Task: estimate the LAK on r2SCAN+rVV10 geometries result for 2H-MoTe2:I (P63/mmc, [I] = 5.4×10²⁰ cm⁻³, 2.08% of Te sites) (layered bulk crystal, periodic neutral dopants, pristine r2SCAN+rVV10 cell, no SOC) (remark: not checked against measurements).
Answer: Fermi level position above the conduction band edge of the undoped host in the rigid-band approximation (RBA) at the same electron count 0.125 eV and electronic density of states at EF from the undoped band structure, rigidly filled with the same number of conduction electrons 6.9e+21 per eV per cm³

Task: estimate the PBEsol on r2SCAN geometries result for Au migration by the vacancy mechanism in RuTi (Pm-3m) (on Ru's site, paired with a vacancy of Ru, rich limits set by the pure elements or spontaneous vacancies, ignoring other compounds) (remark: the same calculation in r2SCAN missed its lab check; an upper bound; diffusion in real samples may be far faster).
Answer: Q with thermal equilibrium vacancies (Ru-rich limit) 6.50 eV and Q with thermal equilibrium vacancies (Ti-rich limit) 5.00 eV